Computed values

ωB97M-V//ωB97X-D3(BJ) gives the gas-phase reaction HfCl4 + Si(OSiH3)3 → HfCl3 + SiCl(OSiH3)3 (second reactant: a molecular model of an E′ centre, which is a threefold Si with an unpaired electron; surface modeled: silica) (remark: not checked against measurements; strong spin-orbit coupling is left out) a Gibbs free energy of reaction at 100 °C and 1 bar of -10.4 kJ mol⁻¹, a Gibbs free energy of reaction at 200 °C and 1 bar of -10.1 kJ mol⁻¹, a Gibbs free energy of reaction at 300 °C and 1 bar of -9.7 kJ mol⁻¹ and a Gibbs free energy of reaction at 400 °C and 1 bar of -9.3 kJ mol⁻¹.

ωB97M-V//ωB97X-D3(BJ) predicts that the gas-phase reaction MoOCl4 + Si(NH2)(OSiH3)3 → MoO(NH2)Cl3 + SiCl(OSiH3)3 (second reactant: a molecular model of an amino group on oxide; surface modeled: silicon oxynitride) (remark: not checked against measurements) has a Gibbs free energy of reaction at 100 °C and 1 bar of -22.8 kJ mol⁻¹, a Gibbs free energy of reaction at 200 °C and 1 bar of -23.7 kJ mol⁻¹, a Gibbs free energy of reaction at 300 °C and 1 bar of -24.4 kJ mol⁻¹ and a Gibbs free energy of reaction at 400 °C and 1 bar of -25.0 kJ mol⁻¹.